Calculated properties

At the r²SCANh level, Pd1 Se1 Si1 (Pca2_1) shows a net magnetic moment of 0.00 μB/atom.
At the DFT-HSE06 level, N4 Si2 Sn1 (R-3) shows a formation energy of -0.68 eV/atom.
At the r²SCAN+rVV10 level, Cu12Cd6Sn5MoTe18Se5Br (P1) shows a formation energy of -0.24 eV/atom.
At the DFT-HSE06 level, Nb2Mo3O14 (C2) shows a calculated band gap of 3.95 eV.
At the r²SCAN+rVV10 level, Vac_Cd^{0} in Cd6 Hg2 Se6 Te3 Zn1 (Imm2) shows a change of the net moment by a vacancy of 0.00 μB.
According to r²SCAN+U, zeta-divanadium pentoxide (element: O) has an energy of a vacancy of O in a face of 1.92 eV.
According to DFT-r2SCAN, BaNd2Ir2H12Te (P21/m) (remark: 4f levels left out) has a calculated least direct gap of 1.85 eV.
According to r²SCAN+rVV10, diindium trioxide (In2O3) (Pna2_1) has a net magnetic moment of 0.00 μB/atom.
According to DFT-r2SCAN, Ca1 Ga4 Mg1 Te8 (P-4) has a net magnetic moment of 0.00 μB/atom.
According to r²SCAN+rVV10, Na1 Sb2 Te4 (R-3m) has a volume of 31.7 Å³/atom.
According to DFT-r2SCAN, Co1 Ge1 Ti1 (P4/nmm) has a largest atomic moment of 0.79 μB, a magnetisation of 0.21 T, a size of the spin polarisation at Fermi level of 40 % and a lead of parallel spins over the best other order of 8.7 meV per magnetic atom.
At the DFT-r2SCAN level, the (10-13) surface of C3 Mo1 Zr2 (P6_3/mmc) shows a surface energy of 2.61 J/m2.
At the derived from HSE06, and from the study of doping limits (r²SCAN, against HSE06's band edges) level, Al2 Ga8 Mg3 P16 Sn3 (Pmn2_1) shows a span between the two doping limits of 0.49 eV.
According to DD-r²SCANH with spin-orbit coupling, Ag3 Bi2 K3 (R-3m) has a calculated band gap of 1.44 eV.
At the r²SCAN+rVV10 level, the (111) surface of Ca1 Mg1 S4 Sn1 (P2/m) shows a surface energy of 0.50 J/m2.
At the r²SCANh level, B1 Ge1 Mg15 P31 Sn16 (P1) shows a formation energy of -0.37 eV/atom.
According to DFT-PBEsol, Ge2 Hf4 Sb1 Si4 Te1 (Amm2) has a formation energy of -0.64 eV/atom.
At the DFT-r2SCAN level, As1 Nb1 O5 (P2_1/c) shows a formation energy of -2.11 eV/atom.
At the DFT-r2SCAN level, Al2 Hg1 Li2 S5 (Cm) shows a calculated band gap of 2.75 eV.
At the DFT-r2SCAN level, interstitial He in monoclinic NiP2 (C2/c) shows a binding energy of one added He atom of -1.68 eV, a volume that one added He atom takes up of 9.1 Å³ and a change of the cell's net moment with one He atom added of 0.00 μB.
At the DFT-PBEsol level, As4 Sb1 Sc4 Y1 (I4/m) shows a shear modulus of 50 GPa and a Young's modulus of 125 GPa.
At the r²SCAN+rVV10 level, the (11-20) surface of ordered Hg0.5Cd0.5Te (R3m) shows an ionization energy of 5.26 eV.
According to r²SCAN+U, Ba1 O17 V10 (C2/c) has a volume of 10.8 Å³/atom.
According to r²SCAN+rVV10, RaNbO3 (P63/mmc) has a shear modulus of 80 GPa and a Young's modulus of 206 GPa.